First-principles data

Crystal & Case & Method & Remark & Theoretical first moment of the Tl p gap-state energy referenced to the VBM [eV] & Theoretical lowest energy of the Tl-derived p level in the gap, relative to the valence band maximum [eV] & Theoretical upper edge of the Tl p gap level relative to the VBM [eV] & in-gap Tl p-level filling [%] & Tl-atom weight of the Tl p gap level [%] \\
\hline
4H-SiC:Tl (P63mc, [Tl] = 3.0×10²¹ cm⁻³, 6.25% of C sites) & periodically repeated neutral dopants, h site coordinated by 4 Si, r2SCAN lattice constants of the pristine host, site symmetry 3m, no SOC & HSE06 on r2SCAN geometries & not checked against measurements; the structure may be peculiar to so small a cell; another form is close in energy, and other methods may prefer it & 1.97 & 1.87 & 2.03 & 100 & 32 \\